First-principles data

* Na$_{3}$LiI$_{4}$ (space group R$\bar{3}$m, no. 166): PET-OMat-S (machine-learned potential) volume 33 Å³/atom
* Ba$_{3}$Zr$_{2}$SnO$_{9}$ (space group Cmmm, no. 65): r²SCAN volume 15 Å³/atom
* NaSi$_{2}$N$_{3}$ (space group Cmc2$_{1}$, no. 36), (110) surface, 4.8 Å film: LDA (remark: doubtful: it includes the strain energy of another functional's geometry) surface energy 1.6 J/m2
* CuPt-ordered AlGaAs$_{2}$ (space group R3m, no. 160), (11$\bar{2}$0) surface, 6.0 Å film: RPBE+D3 electron affinity 4.7 eV
* Si$_{3}$SnC$_{2}$ (space group P321, no. 150): GGA-PBEsol formation energy 0.3 eV/atom
* Hf$_{2}$Zr$_{2}$MoC$_{5}$ (space group R$\bar{3}$m, no. 166): GGA-PBEsol lattice constant a 3.231 Å, lattice constant c 39.63 Å
* rock-salt AlN, (110) surface, 4.3 Å film: GGA-PBE (remark: doubtful: it includes the strain energy of another functional's geometry) surface energy 3.5 J/m2
* CaMg$_{2}$Sb$_{2}$, thin (0001)-oriented layer, about 8 Å thick, with Pb for the outermost Mg: HSE06@PBE (remark: doubtful: the step to a band edge, which was taken from another method's bands, may not hold here) ionization energy 3.2 eV
* InGaZnO4 (space group R3m), P substituting for O (next to 1 Ga and 3 In), 1 in 16: SevenNet-0+D3(BJ) (machine-learned potential) substitution energy 5.5 eV
* PdPtCd4Zn2 (space group Pmm2): GGA-PBE lattice constant a 3.067 Å, lattice constant b 4.612 Å, lattice constant c 10.12 Å
* GaVGe$_{2}$ (space group P3m1, no. 156), (11$\bar{2}$0) surface, 6.2 Å film: GGA-PBE calculated band gap 0.0 eV
* SrAg2, (110) film, about 8 Å thick, with Li for the outermost Ag: r²SCAN (remark: doubtful) density of states within about 0.2 eV of the Fermi level 0.530 states/eV per atom
* In$_{3}$P$_{2}$As (space group Imm2, no. 44), (010) surface, 6.4 Å film: MS2 ionization energy 5.2 eV
* Zn4SSeTe2 (space group Cm): HSE06@PBE calculated band gap 1.8 eV
* HfO$_{2}$, thin (100)-oriented layer, about 12 Å thick, with S for the outermost O: HSE06@PBE calculated smallest direct gap 2.730 eV
* Pb$_{2}$HfTiO$_{6}$ (space group I4mm, no. 107), antimony substitutional on lead, 1 in 8: AM05 (remark: doubtful: the moment doesn't fit the electron count, so bands are partly filled on this k-mesh) net spin moment of the cell 0.707 μB, largest spin moment on one atom 0.393 μB